FeCoRhZn (F-43m) | r2SCAN+SOC | orbital magnetic moment of iron with spins along the a axis: 0.046 Bohr magnetons | orbital magnetic moment of cobalt with spins along the a axis: 0.056 Bohr magnetons | orbital magnetic moment of rhodium with spins along the a axis: 0.010 Bohr magnetons
Mg2Co2Ge (P4/mbm) | r2SCAN+SOC | m_orb(Co) for M ∥ c: 0.068 Bohr magnetons | orbital magnetic moment of cobalt with spins along the a axis: 0.061 Bohr magnetons